crystal	symmetry	functional	net magnetization [Bohr magnetons per atom]
Mg5PdSi	P4/mmm	DFT (r2SCAN)	0.00
orthorhombic MgCd₂In₂As₂Se₂S	Imm2	DFT (r2SCAN)	0.00
orthorhombic KTlSe	Pnma	r2SCAN+rVV10	0.00
Mg2Mn3Mo5N10	R3m	DFT (r2SCAN)	0.00